| crystal | case | theory | remark | log10 of the rate constant in cm³ molecule⁻¹ s⁻¹ (100 °C, high-pressure limit) | log10 of the rate constant in cm³ molecule⁻¹ s⁻¹ (200 °C, high-pressure limit) | log10 of the rate constant in cm³ molecule⁻¹ s⁻¹ (300 °C, high-pressure limit) | log10 of the rate constant in cm³ molecule⁻¹ s⁻¹ (400 °C, high-pressure limit) |
|---|---|---|---|---|---|---|---|
| the gas-phase silylation Cu(P(CH3)3)(acac) + Si2H6 → Cu(P(CH3)3)(SiH3) + SiH3OC(CH3)(CHC(CH3)(O)) | acac: acetylacetonate | transition-state theory with Eckart tunneling on PW6B95-D3(BJ)//ωB97X-D3(BJ) | not checked against measurements | -24.2 | -22.4 | -21.2 | -20.4 |